Simulation summary

* NbV$_7$W$_6$ (#6): DFT (r2SCAN) (remark: doubtful: it includes the strain energy of another functional's geometry) mixing enthalpy with respect to R-3m V$_4$W$_3$ and R-3m Nb$_4$W$_3$ 14.20 meV/atom